{"formula": "orthorhombic YSc₂Rh", "sg": "Pnma", "xc": "DFT-r2SCAN", "shear modulus [GPa]": 19, "Young's modulus [GPa]": 51}
{"formula": "Ba3CuGa2", "sg": "C2/c", "xc": "DFT-r2SCAN", "shear modulus [GPa]": 12, "Young's modulus [GPa]": 32}
{"formula": "orthorhombic CsLaZnTe₃", "sg": "Cmcm", "xc": "DFT-r2SCAN", "density [g/cm³]": 5.01, "energy above competing phases [meV/atom]": -5, "cohesive energy [eV/atom]": 3.52, "measured": "density 5.248 g/cm³ (orthorhombic, 153 K, calculated from X-ray cell)"}
{"formula": "orthorhombic ScInTe₃", "sg": "Cmc2₁", "case": "(010)-oriented surface", "xc": "the study of adsorption in HSE06 (starting from r2SCAN's structures)", "remark": "at this coverage", "adsorption energy of H by HSE06 [eV]": 1.34}
{"formula": "rhombohedral BiCd₂AlO₆", "sg": "R3", "case": "(101̄7)-oriented surface", "xc": "r2SCAN+rVV10", "surface energy [J/m²]": 1.16}
{"formula": "B-type gadolinium oxide", "xc": "r2SCAN+rVV10", "elongation of the equilibrium shape": 1.01, "flatness of the equilibrium shape": 1.21, "share of the equilibrium shape on its main form of face [%]": 25, "mean surface energy of the equilibrium shape [J/m²]": 1.226, "formation energy of a 5 nm particle [eV per atom]": -3.631, "sphericity of the equilibrium shape": 0.89}
{"formula": "Sr2HfS4", "sg": "Pbam", "xc": "DFT-HSE06", "calculated band gap [eV]": 2.39}
{"formula": "orthorhombic TlSrVO₄", "sg": "P2₁2₁2₁", "xc": "DFT-r2SCAN", "formation energy [eV per atom]": -2.59}
{"formula": "rhombohedral La₂AlRuO₆", "sg": "R3̄", "xc": "DFT-r2SCAN", "formation energy [eV per atom]": -2.97}
{"formula": "monoclinic Ho₄Pd₄Ga₁₆H", "sg": "Cm", "case": "without spin polarization", "xc": "DFT-r2SCAN", "volume [Å³ per atom]": 17.3}
{"formula": "Ba2Gd2O5", "sg": "P4mm", "case": "(110) surface", "xc": "DFT-r2SCAN", "surface energy [J/m²]": 0.67}
{"formula": "hexagonal Sc₆MnSb₂", "sg": "P6̄2m", "case": "(101̄0)-oriented surface", "xc": "DFT-r2SCAN", "surface energy [J/m²]": 1.08}
{"formula": "monoclinic LiBaB₃S₆", "sg": "Cc", "xc": "DFT-r2SCAN", "formation energy [eV per atom]": -1.07}
{"formula": "RbDy2Ag3Te5", "sg": "Cmcm", "xc": "DFT-HSE06", "remark": "4f levels left out", "calculated band gap [eV]": 1.65}
{"formula": "Zr5As2Te4", "sg": "C2/m", "xc": "DFT-r2SCAN", "remark": "the magnetic order is undecided", "magnetic moment [μB per atom]": 0.04}
{"formula": "triclinic ordered GeSe₀.₈₇₅S₀.₁₂₅", "sg": "P1̄", "xc": "G0W0 from r2SCAN, before the exciton", "calculated band gap by G0W0, before the exciton [eV]": 1.60}
{"formula": "monoclinic Mg₂CdSe₃", "sg": "Cc", "xc": "DFT-HSE06", "volume [Å³ per atom]": 27.2}
{"formula": "AgMg2GaTe4", "sg": "I-42m", "xc": "r2SCANh", "volume [Å³ per atom]": 32.1}
{"formula": "rhombohedral La₄Pt₃", "sg": "R3̄c", "xc": "DFT-r2SCAN", "calculated band gap [eV]": 0.00}
{"formula": "tetragonal Be₂PbSiP₄", "sg": "I4̄", "xc": "DFT-r2SCAN", "magnetic moment [μB per atom]": 0.00}
{"formula": "rhombohedral Ca₃PdCu", "sg": "R3", "case": "(101̄1)-oriented surface", "xc": "DFT-r2SCAN", "surface energy [J/m²]": 0.66}
{"formula": "rhombohedral CdSn₂As₂", "sg": "R3̄m", "case": "(011̄8)-oriented surface", "xc": "RPBE", "work function [eV]": 4.11}
{"formula": "Mn3CoRu9", "sg": "P1", "case": "(001) surface", "xc": "DFT-r2SCAN", "surface energy [J/m²]": 2.59}
{"formula": "Fe8RuSe15", "sg": "R3", "xc": "DFT-r2SCAN", "bulk modulus [GPa]": 125}